Computed values

We ran revPBE on the (001) surface plane of orthorhombic CoP (10.9 Å thick layer) and found that its WF is 5.0 eV.

We ran r²SCAN on the (111) surface plane of diamond cubic Si (12.6 Å thick hydrogen-passivated film) and found that its conduction band minimum below the vacuum level is 3.7 eV.